Calculations on Zr_Ni at the Σ3 (111)[1-10] STGB in CsCl-type NiAl (one solute atom per 0.57 nm²) with RPBE (remark: not checked against measurements) yield a segregation energy from a substitutional site in bulk NiAl (negative if bound) (most stable site) of -0.80 eV.